First-principles data

PBE+D3 predicts that Mg3CaCl8 (C2/m, monoclinic) (remark: doubtful: it includes the strain energy of another functional's geometry) has an alloy formation enthalpy from the P-3m1 parent compounds MgCl2 and CaCl2 of 20.01 meV atom⁻¹.